DFT results

| compound | space group | system | theory | mean density of states in a window of roughly ±0.4 eV centred on EF [states/eV per atom] |
|---|---|---|---|---|
| ZrTiAs2 | R3m | neutral As-on-Zr antisite, 28-atom cell | HSE | 0.243 |